Simulation summary

compound, space group, functional, average volume of iron atoms by Bader partitioning [Å3], average volume of germanium atoms by Bader partitioning [Å3], average volume of phosphorus atoms by Bader partitioning [Å3]
FeGe4P4, P1, r2SCAN, 11.6, 16.1, 20.0